r2SCAN-D4//ωB97X-D3(BJ) predicts that dissociative ionization of gas-phase TiCl3(O2CH) by electron impact to give TiCl2(O2CH)⁺ + Cl + 2e⁻ (remark: not checked against measurements) has a thermodynamic threshold (T = 0 K) of 11.57 eV.
ωB97X-D3(BJ) predicts that gaseous W(tBu)Cl5 (name: (tert-butyl)pentachlorotungsten) has a Hirshfeld charge of the tungsten atom of 0.55 e, a Hirshfeld charge q(tBu) of -0.01 e, a minimum Hirshfeld charge on a single Cl atom of -0.16 e and a highest net charge on an individual chlorine atom from Hirshfeld population analysis of -0.06 e.
r2SCAN+rVV10 gives Be-doped zincblende Al0.67Sc0.33N (12.5% cation substitution) with charge-compensating vacancies on 4.17% of the N sites (stress-free, Al26Sc16Be6N46 SQS supercell, one configuration) an effective coordination of Al atoms of 3.9, an average bond length of Al of 1.899 angstrom, an effective coordination of Sc atoms of 3.9, an average bond length of Sc of 2.074 angstrom, an effective coordination of Be atoms of 3.1 and an average bond length of Be of 1.729 angstrom.
DFT (r2SCAN) predicts that an O atom (neighbours Ga at 1.86 Å (which has 4 O), Zn at 1.97 Å (4 O), In at 2.14 Å (5 O); 2.59 Å from the defect) at an O vacancy holding two H (charge 0; as two H on metals; the missing O was bonded to 1 In, 1 Ga and 2 Zn; nearest metals Zn at 1.7 Å, Ga at 1.9 Å, Zn at 2.3 Å, In at 2.4 Å and Zn at 3.5 Å) in amorphous 1:3:2 indium-gallium-zinc oxide (remark: such values missed their lab check; a learned potential made the glass) has a nuclear quadrupole coupling constant C_Q of ¹⁷O of 5.46 MHz and an asymmetry η_Q of the quadrupole coupling tensor of 0.73.
r2SCAN+rVV10//rev-vdW-DF2 predicts that O/RhSi(011) with Si termination (MnP-type, b < a < c setting) (lateral cell area: 1.58 nm²) (remark: not checked against measurements) has an average formation energy per adsorbed species at 0.6 per square nanometre, relative to O2 in the gas phase of -2.30 eV.
harmonic transition-state theory on optB88-vdW//rev-vdW-DF2 gives the reaction CH3C(O)CHCCH2* → CH3CO* + CH2CCH* on Si-terminated IrSi(011) (axes b < a < c) (remark: the same calculation in rev-vdW-DF2 missed its lab check on barriers) a log10(k_1/s⁻¹), forward step, T = 200 °C of 2.0, a log10(k_1/s⁻¹), forward step, T = 300 °C of 3.8, a log10(k_1/s⁻¹), forward step, T = 400 °C of 5.0, a log10(k_rev/s⁻¹) at 300 °C, per site at unit coverages of 8.3 and a log10 of the reactive sticking coefficient at 300 °C of 0.0.
PBEsol ΔSCF on r2SCAN+rVV10 geometries gives a Cl atom (in Cl3Ti; bonded to Ti, and to 2 Mo of the surface; Cl-Ti 2.46 Å, Cl-surface Mo 2.56 to 2.87 Å) of the adsorbed product of the step TiCl4 → TiCl3* + Cl* on bare (110)-oriented molybdenum surface (adsorbed at an areal density of 0.89/nm²) (remark: not checked against measurements; the product may have lower forms) a ΔBE(Cl 2p3/2) vs. Cl bonded to Ti in TiCl4(g) (adsorbate-free surface work function Φ added) of -2.00 eV.
transition-state theory on optB88-vdW//r2SCAN+rVV10 predicts that the reaction O-[C3H9Si]* + AlCl3 → O-AlCl2* + [C3H9Si]Cl at a full inhibitor layer of (dimethylamino)trimethylsilane (bound by SiMe3(NMe2) + H* → SiC3H9* + C2H7N; 0.7 per nm²) on methylated amorphous SiO2 with 2.8 × 10¹⁴ Si-CH3/cm² and 1.4 × 10¹⁴ OH/cm² (SiOCH model) (1.45 nm² slab cell, gas phase at 10 Pa) (remark: not checked against measurements; one patch of a glass that a learned potential made; the slab may have a lower form; with estimated vibrations) has a log10 of the net rate per site in s⁻¹ at 150 °C, ignoring competing reactions of -2.5, a log10 of the net rate per site in s⁻¹ at 250 °C, ignoring competing reactions of -1.9 and a log10 of the net rate per site in s⁻¹ at 350 °C, ignoring competing reactions of -1.7.
r2SCAN molecular dynamics gives the recoil ejection of SiF3 from the surface of H-terminated Si(111) (one H per surface Si) after addition of 5.2 HF per nm² (single trajectory, recoil energy 6.271 eV, whole SiF3 group kicked along the outward surface normal, 1 Si–Si bond to the surface, group's Si atom 1.13 Å below the topmost atom, 1.15 nm² cell, 0 K) a magnetization integrated over the atomic spheres of the SiF3 at 14.8 fs of 0.00 μ_B, a magnetization integrated over the atomic spheres of the SiF3 at 28.3 fs of 0.00 μ_B, a magnetization integrated over the atomic spheres of the SiF3 at 43.3 fs of 0.00 μ_B, a magnetization integrated over the atomic spheres of the SiF3 at 61.3 fs of 0.00 μ_B, a magnetization integrated over the atomic spheres of the SiF3 at 82.3 fs of 0.00 μ_B and a magnetization integrated over the atomic spheres of the SiF3 at 109.3 fs of 0.00 μ_B.
transition-state theory on rev-vdW-DF2//r2SCAN+rVV10 predicts that tricarbonyl(2,3-dimethylbutadiene)ruthenium adsorbed on β-Si3N4(0001) with 6.0 OH and 6.0 NH per nm² (1.50 nm² cell, gas at 10 Pa) (remark: not checked against measurements; the slab has a lower form) has a common logarithm of the fraction of sites occupied by the intact molecule at equilibrium at 250 °C, disregarding reactions of -10.0.
hybrid DFT (HSE06) gives an arsenic-on-gallium antisite defect (As(Ga)) in zincblende gallium arsenide (total magnetic moment 1 μB for q = +1 and 0 μB for q = 0) (remark: this level is far from its measurements; such values missed their lab check) a free-to-bound emission linewidth at 0 K (electron capture in charge state +1) of 0.12 eV and a photoluminescence linewidth at 0 K for recombination of a valence-band hole with the defect in charge state 0 of 0.12 eV.
r2SCAN+rVV10 predicts that wurtzite GaN doped with 50% Er on the cation sites (stress-free, Ga24Er24N48 SQS supercell, one configuration) has a (Z*_11 + Z*_22)/2 of Ga, mean, with axis 3 along c of 2.76 e, a mean c-axis Born effective charge of Ga of 2.81 e, a (Z*_11 + Z*_22)/2 of Er, mean, with axis 3 along c of 2.99 e, a mean c-axis Born effective charge of Er of 3.38 e, a (Z*_11 + Z*_22)/2 of N, mean, with axis 3 along c of -2.88 e and a mean c-axis Born effective charge of N of -3.09 e.